First-principles data

DFT (PBEsol) gives CoRuMo [P63/mmc] (in the unit cell of TaRuCo) (remark: doubtful: the average over energy may be far from the value at the Fermi level itself, and can even change the other way) a density of states within about 0.2 eV of the Fermi level of 0.715 states/eV per atom.

MS-PBEl gives SnNi2Zr [P63/mmc] (in the unit cell of ZrNi2Ge) a density of states within about 0.2 eV of the Fermi level of 0.700 states/eV per atom.